* carbon (C) in Fd-3m, No. 227, substitutional Se dopant, charge -1, spin 1/2, about Cs symmetry, nucleus: C with 4 C at 1.53 to 1.59 Å, 2.7 Å from the atom with the most spin, mean of 2 alike: PBEsol on HSE06 geometries (remark: this charge is never the stable one; probably depends on the cell's size) isotropic HFCC for ¹³C 69.2 MHz, axial component b of the carbon-13 hyperfine tensor (A∥ = a + 2b) 0.42 MHz, Voronoi spin population of the atom 0.015 electrons
* 4H-SiC in P63mc, Tc on Si's site, 4H polytype, charge +1, spin 1, on the quasi-cubic site of Si, about C3v symmetry, nucleus: C with 4 Si at 1.87 to 1.89 Å, 4.38 Å from the atom with the most spin, mean of 6 alike: DD-PBE0 on HSE06 geometries isotropic HFCC for ¹³C 1.04 MHz, axial component b of the carbon-13 hyperfine tensor (A∥ = a + 2b) 0.38 MHz, Voronoi spin population of the atom 0.004 electrons